Compound; Case; Functional; Remark; Result
(111) rs-MgO/rs-ZnO SL; cation planes per layer: 3/1, stress: 0, space group: R-3m, axes: pseudocubic, a ≤ b ≤ c; PBEsol on r²SCAN+rVV10 geometries; not checked against measurements; "average Born effective charge of O along the a axis -2.06 e; ⟨Z*bb⟩ of O -2.06 e; Born effective charge along c averaged over all O ions -2.06 e"
TiO2 (anatase, 16 f.u.) with In on 1 of the Ti sites and 1 H in interstitial positions; zero-stress geometry in Pm, lowest-energy atomic arrangement found, directions of the perfect anatase cell, taking a ≤ b; PBEsol on r²SCAN+rVV10 geometries; not checked against measurements; "average Born effective charge of O along the a axis -3.19 e; ⟨Z*bb⟩ of O -3.03 e; Born effective charge along c averaged over all O ions -2.76 e; average Born effective charge of H along the a axis 0.61 e; ⟨Z*bb⟩ of H 0.59 e; Born effective charge along c averaged over all H ions 0.40 e"